DFT results

zinc-blende CdTe (F-43m), hydrogen–silver defect pair (H_i–Ag_Cd), charge 0, atom: Te with 1 H at 1.70 Å and 3 Cd at 2.92 Å, 1.7 Å from the defect | PBEsol ΔSCF on r²SCAN geometries (remark: such values missed their lab check, which had only other elements) | core-level Te 3d binding-energy shift (relative to the perfect crystal) 0.68 eV